First-principles data

entrance-channel complex of the gas-phase WOF4 + SiH2I2 → WOF3I + SiH2FI exchange reaction, total electron spin 0 / ωB97X-D3(BJ) / Si-F distance (bond that the reaction forms) 3.00 Å / Si-F Mayer bond order (bond that the reaction forms) 0.02
added sulfur atom in amorphous MoN, in one cell, at the highest saddle of the easiest endless path, with nearby atoms N 1.64, Mo 2.30, Mo 2.42, Mo 2.44, Mo 2.71, Mo 2.72 Å away / r²SCAN (remark: a learned potential made the glass; no mode is imaginary here, as the unstable one also moves the host) / vibrational frequency of S in the fixed host (lowest of three modes) 202 cm⁻¹ / vibrational frequency of S in the fixed host (middle of three modes) 420 cm⁻¹ / vibrational frequency of S in the fixed host (highest of three modes) 513 cm⁻¹
amorphous Ni48Al12O40, melt-quenched, begun with parallel moments, atoms at rest / r2SCAN + Kubo-Greenwood on PBEsol geometries (remark: the same calculation in PBEsol missed its lab check on glasses; the cells have too few levels near the Fermi level for a sure extrapolation; the true value may be far higher, owing to localization; functionals differ widely on it; its elements have begun to separate, so it may depend on the cell's size; this functional tends to overestimate metals' moments; a learned potential made the glass) / residual resistivity of one spin channel alone (spin parallel to the starting moments) 3200 μΩ cm / residual resistivity of one spin channel alone (spin antiparallel to the starting moments) 1100 μΩ cm
a-In-Ga-O (cation ratio In:Ga = 2:1), O atom (bonded to 2 In and 1 Ga; 3.27 Å from the defect) at interstitial H (charge -1; as a hydroxyl; nearest metals In at 2.6 Å, In at 2.6 Å, In at 2.6 Å, Ga at 2.8 Å and In at 2.9 Å) / HSE06 on r2SCAN geometries (remark: such values missed their lab check; a learned potential made the glass; it may ionize in a larger cell; metals trap two of the electrons, and in HSE06 such forms are almost never as stable as charge +1) / quadrupole coupling C_Q of ¹⁷O 5.63 MHz
grain-boundary In in fcc Cu (Σ27 symmetric tilt, (115) plane, [1-10] axis), A = 1.00 nm² per solute / GGA-PBEsol (remark: the same calculation in r2SCAN missed its lab check) / segregation energy from a substitutional site in bulk Cu (negative if bound) (most stable site) -0.66 eV
one-third dissociated H2S monolayer on zinc-blende ZnS(110) (one molecule per surface Zn, fragments SH and H), band of the bend of SH bonded to Si and Zn (the lower in wavenumber of 2 such; one mode per cell) at the reacting site after the step S-H* + SiMe3(NMe2) → S-SiMe3* + HNMe2, cell area 1.2 nm² / r2SCAN+rVV10 (remark: the product may have lower forms) / harmonic wavenumber 455 cm-1 / harmonic wavenumber with D in place of H 333 cm-1
periclase (MgO), Re_Mg, lowest-energy configuration for each charge state / r²SCAN (remark: not checked against measurements) / transition level above valence band (+2/+1) 2.93 eV / pressure coefficient of the transition level's height above the valence band (+2/+1) -15 meV/GPa / pressure coefficient of the transition level's depth below the conduction band (+2/+1) 77 meV/GPa
hydroxylated α-cristobalite SiO2(101) (single silanols, 4.9 OH/nm²), reaction O-AlMe2* + MeNH2 → O-AlMe(NHMe)* + CH4 (co-reactant's ligand exchange; following O-H* + AlMe3 → O-AlMe2* + CH4; the grafted Al is bonded to one O and one OH of the surface), 1.63 nm² supercell / HSE06-D3(BJ)//r2SCAN+rVV10 / theoretical gap of the thin slab with its surface states (before the step) 5.93 eV / highest occupied level of the slab (before the step, relative to vacuum) -7.30 eV / lowest unoccupied level of the slab (before the step, relative to vacuum) -1.37 eV